Computed values

3C-SiC (space group F-43m), silicon-site scandium, net magnetization 1 μB (q = 0), 0 μB (q = -1) by r2SCAN (remark: from an extrapolated curve; such values missed their lab check) -> reorganization energy in charge state 0, from the optimized geometry of charge state -1 0.31 eV, Huang–Rhys factor for lattice relaxation after the charge-state change -1 → 0, evaluated in charge state 0 6.1
Si(100)-(2×1), with one Br on each dimer atom, etch step (*Si)2(*SiBr)SiBr + Cl2(g) → (*Si)2SiBrCl + *SiBrCl (Cl2 breaking the Si-Si dimer bond), 1.18 nm² cell by r2SCAN+rVV10 -> change in outward dipole moment per cell from the initial surface to the adsorbed products 0.02 e Å